Simulation summary

MnSc2Se2S2 in No. 8 was studied in HSE06, where its calculated band gap equals 1.77 eV.
Within r2SCAN, K3Tl2RhO6 in C2/m is found to have a calculated band gap of 0.98 eV.
Na2AgZrF8 in No. 65 was studied in HSE06, where its calculated band gap equals 3.05 eV.
Cu3MgMn4O12 in No. 204 was studied in HSE06, where its calculated band gap equals 1.36 eV.
Ca2Mn2N3 in No. 12 was studied in HSE06, where its calculated band gap equals 0.00 eV.
Ba2CeZnSe5 in No. 36 was studied in HSE06, where its calculated band gap equals 1.46 eV.
Within HSE06, Mg2AlB6 in No. 55 is found to have a calculated band gap of 0.00 eV.
Within r2SCAN, TaNbW2B4 in No. 25 is found to have a calculated band gap of 0.00 eV.